- Cs2SiH6 (Fm-3m), -1% uniaxial strain along [001]: r²SCAN (remark: doubtful: two programs disagree under PBEsol) directional harmonic mean hole mass ⟨1/m$_{h}$*⟩⁻¹ 1.992 m₀
- AlIn$_{5}$As$_{2}$P$_{4}$ (P1, triclinic), (010) in-plane biaxial strain of +0.5%: r²SCAN directional harmonic mean hole mass ⟨1/m$_{h}$*⟩⁻¹ 0.212 m₀, strain energy per atom 0.446 meV per atom, average in-plane stress (σ$_{xx}$ + σ$_{yy}$)/2 (tensile > 0) 0.572 GPa
- Ni$_{2}$Pt$_{2}$Co$_{3}$Fe (P$\bar{4}$m2, tetragonal), under 4 GPa pressure: MACE-MPA-0 (machine-learned potential) atomic volume 12 Å3/atom
- GeI$_{3}$ (R$\bar{3}$, rhombohedral), under 2 GPa pressure: HSE06+D3 a 6.949 angstrom, cell length c 21.59 angstrom, D$_{calc}$ 5.003 g/cm³, mean nearest-neighbour distance 2.478 angstrom, shortest I–X distance (X in the first shell) 2.498 angstrom, maximum first-shell I–neighbour separation r$_{max}$ 2.498 angstrom
- SnSr$_{3}$S$_{4}$ (Pm$\bar{3}$m, cubic): GGA-PBEsol second-order elastic constant C$_{44}$ 21.68 GPa, Poisson's ratio (Voigt–Reuss–Hill average) 0.258, v$_{L}$ (polycrystal) 4.907 km/s, transverse sound velocity v$_{t}$ of the polycrystalline aggregate 2.802 km/s, elastic-constant Debye temperature T$_{D}$ 313.0 K
- Y2Cu2Ge (Cmmm): BEEF-vdW atomic volume 20 Å3/atom
- Rb$_{3}$PoF (Pm$\bar{3}$m, cubic): DFT-LDA formation energy per atom -1.9 eV per atom
- ordered Mo$_{0.5}$W$_{0.5}$Cr$_{2}$ (Pmma, orthorhombic): TM N(E) within ~0.4 eV of E$_{F}$ 1.264 states/eV per atom
- AgAuS (P1), P1 order with 62% unlike pairs: r2SCAN+D3(BJ) effective mass of electrons 0.29 m₀
- Sc$_{4}$AsSe$_{3}$ (I4/mmm, tetragonal): AM05 calculated electronic band gap 0.0 eV
- Sc6S2Se2Te5 (C2/m), at 0.5 GPa: HSE06+D3 (remark: doubtful: the result may have an error that comes from the set-up or the analysis) maximum first-shell Sc–neighbour separation r$_{max}$ 2.975 angstrom
- In$_{3}$Ir$_{3}$NbTa$_{2}$ (Amm2, orthorhombic): GGA-PBEsol N(E) within ~0.2 eV of E$_{F}$ 0.420 states/eV per atom